Simulation summary

- NpNiLiS3 (P21/m, No. 11): r²SCAN states at Fermi level with spin-orbit coupling 0.39 per eV per atom